crystal & space group & system & theory & remark & surface energy [J/m2] \\
\hline
Al3 Cu4 & #166 & (11-20) slab, 4.0 Å thick & r2SCAN meta-GGA & doubtful: it includes the strain energy of another functional's geometry & 1.36 \\
γ-TiCu & #129 & (110) slab, 6.6 Å thick & DFT-LDA & doubtful: it includes the strain energy of another functional's geometry & 2.16 \\